Simulation summary

With MS2, we obtain for NaYbS2 in R-3m, #166 a spin contribution to the Yb magnetic moment of 0.78 Bohr magnetons.